DFT results

NPtSbSr2 (P4/mmm), point defect Sn(Sb), sublattice concentration 1/6 by r2SCAN+SOC → substitution energy 1.11 eV
FeNZr3 (Cmcm), point defect Ga(Fe), sublattice concentration 1/6 by DFT (r2SCAN) (remark: doubtful: a missing or small moment may come from starting with too little spin, or none) → substitution energy -1.49 eV
Ni3Ta2Zn (P6_3/mmc), vanadium on the tantalum site, sublattice concentration 1/12 by DFT (r2SCAN) → substitution energy -0.26 eV
Al2Co2IrRhTi2 (P-4m2), point defect Hf(Ti), sublattice concentration 1/8 by BEEF-vdW (remark: doubtful: it includes the strain energy of another functional's geometry) → substitution energy 0.13 eV
RuTiV (I4mm), point defect Hf(Ti), sublattice concentration 1/9 by DFT-PBEsol → substitution energy 0.51 eV
Sc2Al3N5 (Imm2), P substituting for N (next to 4 Al), 1 in 25 by r2SCAN+rVV10 (remark: doubtful: it includes the strain energy of another functional's geometry) → substitution energy 3.04 eV
La5OSi3 (Fmmm), point defect Sb(Si) (9-fold site), sublattice concentration 1/12 by SevenNet-0 (machine-learned potential) → substitution energy -0.76 eV
Sb2SnTe4 (R-3m), point defect Cd(Sb), sublattice concentration 1/8 by hybrid DFT (HSE06) (remark: doubtful: it includes the strain energy of another functional's geometry) → substitution energy -0.42 eV